Computed values

PET-MAD-S 1.6 (machine-learned potential) predicts that orthorhombic Cd₄PdPtZn₂ (Pmm2, #25) (1:1 superlattice) has an average volume per atom of 17.3 Å3/atom.